Calculated properties

intermetallic TiMoCu6 (space group #25) by rSCAN (remark: doubtful: it includes the strain energy of another functional's geometry) -> energy of formation 0.10 eV/atom
BiVTe4 (space group Pmn21), on the lattice of BiTaTe4 by DFT (LDA) -> density of states within about 0.4 eV of the Fermi level 0.717 states/eV per atom, spin polarisation near the Fermi level 41.33 %, largest spin moment on one atom 1.374 μB
intermetallic PtCuAl2 (space group #123) by RPBE (remark: doubtful: it includes the strain energy of another functional's geometry) -> energy of formation -0.55 eV/atom
MgHgZn2Te4 (space group P-4m2), -2.25% uniaxial strain along [100], other dimensions held by DFT-PBEsol -> mean electron mass 0.07 m_e
SnSiO4 (space group I-4), +0.5% biaxial strain in the (110) plane by PBE+D3(BJ) -> volume 17.4 Å³/atom
boron nitride, 2D sheet, biaxial in-plane strain ε = +1.5% by DFT-PBEsol -> theoretical smallest direct gap 4.520 eV
BaSrTi2O6 (space group P4mm) by r2SCAN+D3(BJ) -> volume 12.3 Å³/atom
Ge3Se2S4 (space group #2) by WC (remark: doubtful) -> hole mass (harmonic mean over directions) 0.753 m_e